First-principles data

Pb4SeTe3 (C2/m) by PET-OMAD-S (machine-learned potential) → V/N 32.1 Å³ per atom
sinoite (Si₂N₂O), ε = +3% along [010], all other strain components zero by PBE → static relative permittivity 6.3 [measured: Si2N2O (Cmc21): static permittivity 6.1 (ceramic, sintered with lithium oxide additive)]
Sr₂HfNbO₆ (No. 123) by SevenNet-l3i5 (machine-learned potential) → minimum optical phonon frequency ω_min at the Γ point (imaginary modes negative) 31.97 cm^-1
PbHg4S5 (Imm2), +2% biaxial strain in the (100) plane by PBE+D3 → average electron effective mass 0.56 mₑ